Formula; Symmetry; Theory; Lattice constant a [Å]; Cell length b [Å]; Cell length c [Å]; Volumetric mass density [g cm⁻³]; Average nearest-neighbor distance ⟨dNN⟩ [Å]
TaNbRu2; Pmmm, No. 47; PBE; 3.060; 3.403; 6.134; 12.37; 2.751